Computed values

orthorhombic Cs2K2H3Br (Pmmm) by r2SCAN+D4 -> volume 33.2 Å³/atom
Bi2SSe2 (Pnnm) by PBEsol -> volume 29.6 Å³/atom
orthorhombic Zr3NiO (zirconium nickel oxide) (Cmcm), ε_biax = +1.5% in the (010) plane by PBEsol -> volume 15.9 Å³/atom
γ'-MoC (P6_3/mmc), under an applied pressure of 4 GPa by r2SCAN -> volume 10.3 Å³/atom